First-principles data

According to r2SCAN meta-GGA, Ni interstitial in a-Al3O3N (charge state 0, averaged over cells) (remark: a learned potential made the glass) has a Bader charge of Ni (at the transition state of migration) of -0.06 e, a net spin moment (at the transition state of migration) of 0.0 μB, a distance from Ni to its nearest atom (at the transition state of migration) of 1.90 Å and a strain energy of the glass (at the transition state of migration) of 1.77 eV.
According to r2SCAN meta-GGA, an extra Ni atom in amorphous GeO2 (charge 0, mean over cells' lowest sites) (remark: a learned potential made the glass) has a Bader charge of Ni of 1.33 e and a net spin moment of 2 μB.
At the r2SCAN meta-GGA level, (111) cleavage through a layer of substitutional Ni on Ir sites in Ir (Fm-3m, cubic) (nickel sheet concentration 3.91/nm², equivalent to 1 in every 4 primitive planar cells, neutral supercell, to be split at an interlayer distance of 2.22 Å, Ni in the still intact crystal) (remark: r2SCAN probably overstates the clean faces' magnetism) shows a Bader charge of Ni of 0.46 e, a shortest Ni-Ir distance of 2.696 Å, a magnetic moment of Ni of 1.07 μB and an expansion normal to the sheet of -0.03 Å.
At the r2SCAN meta-GGA level, Ni migration by the vacancy mechanism in TaN (P-62m) (on Ta's site, paired with a vacancy of Ta) shows a Bader charge of Ni (at the transition state) of 0.43 e, a magnetic moment of Ni (at the transition state) of 0.73 μB, a relaxation volume (at the transition state) of 2.5 Å³ and a shortest Ni-N distance (at the transition state) of 1.91 Å.
At the r2SCAN meta-GGA level, Ni interstitial in a-Zn2SiO4 (q = -1, average of the lowest-energy sites of the cells) (remark: a learned potential made the glass) shows a Bader charge of Ni of 0.47 e and a net spin moment of 1 μB.
According to r2SCAN meta-GGA, an extra Ni atom in H-free amorphous silicon oxycarbide with 9% C (q = 0, average of the lowest-energy sites of the cells) (remark: the glass is a bond-switching model) has a Bader charge of Ni of 0.20 e and a net spin moment of 0.0 μB.
At the r2SCAN meta-GGA level, Ni diffusion via vacancies in AlRh (Pm-3m, cubic) (occupying the Rh lattice site, associated with a missing Rh atom) shows a Bader charge of Ni (at the transition state) of -1.38 e, a magnetic moment of Ni (at the transition state) of 0 μB, a relaxation volume (at the transition state) of 0.0 Å³, a shortest Ni-Al distance (at the transition state) of 2.51 Å and a shortest Ni-Rh distance (at the transition state) of 2.92 Å.
According to r2SCAN on r2SCAN+rVV10 geometries, a surface Ni atom (bonded to 9 Ni, and to O of the adsorbate; level with the adsorbate-free surface's top heavy atom; one of 3 alike) beside reacted MoO2Cl2 (split into ClMoO2 (on Ni) and Cl (on Ni)) on bare Ni(111) surface (at a coverage of 1.20/nm²) (remark: other products may be lower) has a Bader charge of Ni (ground state) of 0.12 e, a Bader charge of Ni (with the core hole, counting its charge) of 0.26 e, a local spin moment of Ni (ground state) of 0.68 μB, a local spin moment of Ni (with the core hole) of -0.04 μB and a range of the initial-state Ni 2p3/2 shifts over the like atoms (highest less lowest) of 0.13 eV.